First-principles data

Experiment gives AgAlS2 (chalcopyrite, I-42d) a band gap of 3.13 eV.
Task: estimate the DFT-HSE06 result for trigonal AgAlS₂ (silver aluminium sulfide) in P3m1.
Answer: theoretical widest gap near the Fermi level 2.856 eV and theoretical gap between filled and empty levels 2.856 eV

Q: What does MS-B86bl give for a neutral H interstitial in V3AlC2 in P63/mmc (48-atom cell, from the pure elements) (remark: doubtful: it includes the strain energy of another functional's geometry)?
A: The defect formation energy is 0.60 eV.

Q: What does SevenNet-0 (machine-learned potential) give for monoclinic NbTi₂Te₂Se₄ in C2/m (remark: doubtful: it includes the strain energy of another functional's geometry)?
A: The energy of formation is -0.92 eV/atom.

Task: estimate the MACE-MPA-0 (machine-learned potential) result for a neutral vacancy on the Y sublattice in trigonal Mg₃Y₃IrCuZn in P3 (27-atom cell, from the pure elements).
Answer: defect formation energy 2.74 eV

Task: estimate the HSE03 result for a neutral Ti antisite on the vanadium site in tetragonal Ti₂VO₆ in P4₂/mnm (36-atom cell).
Answer: theoretical gap between filled and empty levels 1.943 eV, net spin moment of the cell 3 μB and largest spin moment on one atom 0.842 μB

Q: What does DFT-HSE06 give for the (10-10) surface of Fe2PtNi in R-3m (6.0 Å film)?
A: The theoretical band gap is 0.00 eV.

Q: What does DFT-HSE06 give for the (010) surface of In2Ga3N3As2 in Cm (5.4 Å film) (remark: doubtful: it includes the strain energy of another functional's geometry)?
A: The surface energy is 0.72 J/m2.

Task: estimate the DFT-r2SCAN result for a neutral Sc vacancy (next to 2 C, 2 N and 2 O) in Sc4CNO2 in I4/mmm (40-atom cell).
Answer: density of states within about 0.4 eV of the Fermi level 0.148 states/eV per atom

Task: estimate the DFT-PBEsol result for a (001)-oriented surface of triclinic AgCu₃In in P1̄ (18.2 Å film).
Answer: theoretical band gap 0.00 eV

Task: estimate the r2SCAN+SOC result for a neutral B interstitial in monoclinic IrAu₂Zn₅ in C2/m (32-atom cell).
Answer: density of states within about 0.4 eV of the Fermi level 0.264 states/eV per atom

Task: estimate the OFR2 result for Cu substituting for Mn in cubic MoMnFeAl in F4̄3m (1 in 8).
Answer: density of states within about 0.4 eV of the Fermi level 0.487 states/eV per atom

Task: estimate the DFT (LDA) result for a (0001)-oriented surface of rhombohedral Ag₄CuS₂ in R3̄m (7.1 Å film) (remark: doubtful: it includes the strain energy of another functional's geometry).
Answer: surface energy 0.28 J/m2

Task: estimate the PET-OMat-S+D3(BJ) (machine-learned potential) result for monoclinic Ge₆SnSi₃C₆ in Pm.
Answer: shear modulus (Hill average) 100.2 GPa, Young's modulus (Hill average) 242.5 GPa, highest zone-centre vibration of the computed cell 756.0 cm⁻¹, energy of mixing from Ge3Si2C3 and Ge3Sn2C3 in the Fmm2 structure 8.523 meV/atom, Poisson's ratio (Hill average) 0.210 and Vickers hardness (empirical estimate) 15.13 GPa

Q: What does DFT-r2SCAN give for Zn substituting for Ag (site 3 of 3) in Ag3Cu in P4/nmm (1 in 24)?
A: The density of states within about 0.4 eV of the Fermi level is 0.283 states/eV per atom.

Q: What does DFT-HSE06 give for a (100)-oriented surface of tetragonal V₂MoAu in P4/nmm (9.2 Å film)?
A: The theoretical band gap is 0.00 eV.

Q: What does r2SCAN+rVV10 give for Ca substituting for La in LiLa2FeO6 in R-3 (1 in 8) (remark: not the ground state)?
A: The substitution energy is 4.09 eV.

Task: estimate the DFT-HSE06 result for cubic CrMn₂Si in Fm3̄m.
Answer: density of states within about 0.4 eV of the Fermi level 0.268 states/eV per atom

Task: estimate the r2SCAN+D3(BJ) result for P substituting for Se (site 1 of 2) in 4Hb-tantalum diselenide in P6₃/mmc (1 in 24).
Answer: density of states within about 0.4 eV of the Fermi level 0.520 states/eV per atom

Task: estimate the DFT-HSE06 result for a thin film exposing the (100) face of HfTi₂Al₂ (about 7 Å thick (on the ordered crystal's own axes), with In for the outermost Al).
Answer: density of states within about 0.2 eV of the Fermi level 0.622 states/eV per atom

Task: estimate the DFT-r2SCAN result for a neutral Ir vacancy in Mg2IrAl3 in R-3m (24-atom cell).
Answer: mean outward shift of the defect site's first shell of neighbours -0.038 Å and largest shift of a host atom 0.068 Å

Q: What does DFT-HSE06 give for monoclinic RuTlOCl₄ in C2/m (remark: doubtful: it includes the strain energy of another functional's geometry)?
A: The energy of formation is -0.70 eV/atom.

Task: estimate the DFT-HSE06 result for a neutral vacancy on the Se sublattice in rhombohedral CaYSeS in R3m (28-atom cell, from the pure elements) (remark: doubtful: it includes the strain energy of another functional's geometry).
Answer: defect formation energy 4.54 eV

Task: estimate the PET-OMat-S+D3(BJ) (machine-learned potential) result for tetragonal GaSi₂P in I4̄2d.
Answer: volume 19.7 Å³/atom

Task: estimate the DFT-PBEsol result for Sc substituting for Ti in pyrochlore gadolinium titanate (1 in 8).
Answer: net spin moment of the cell 55 μB and largest spin moment on one atom 6.824 μB

Q: What does PET-OMAD-S (machine-learned potential) give for tetragonal BaSr₃Ni₂Bi₂O₁₂ in P4̄m2?
A: The volume is 12.9 Å³/atom.

Task: estimate the DFT-r2SCAN result for a neutral Ti vacancy (site 2 of 2) in Ti3Rh2NiGaAl2 in Amm2 (27-atom cell, from the pure elements).
Answer: defect formation energy 3.21 eV

Task: estimate the DFT-PBEsol result for a (101̄0)-oriented surface of hexagonal Ca₃Sn in P6₃/m (12.4 Å film).
Answer: density of states within about 0.2 eV of the Fermi level 0.484 states/eV per atom

Task: estimate the rVV10 result for a thin film exposing the (010) face of HfAuN (about 10 Å thick (on the ordered crystal's own axes), with Hg for the outermost Au).
Answer: work function 4.13 eV

Q: What does HSEsol+SOC give for a (100)-oriented surface of tetragonal LaIrSbO in P4/nmm (12.6 Å film)?
A: The theoretical band gap is 0.00 eV.

Q: What does DFT-PBEsol give for orthorhombic Mo₂RhNi in Pmmm (remark: without LO-TO splitting)?
A: The top optical phonon is 246 cm-1.

Task: estimate the sX-LDA result for the (101) surface of Sr3Al2O6 in I4/mmm (11.0 Å film).
Answer: ionization energy 5.65 eV

Task: estimate the DFT-r2SCAN result for a (100)-oriented surface of tetragonal BaAuNiSn₂ in P4/nmm (4.7 Å film).
Answer: mean distance to the nearest neighbour 2.673 Å, distance between the film's outermost nuclei 3.721 Å and shortest distance between two atoms 2.473 Å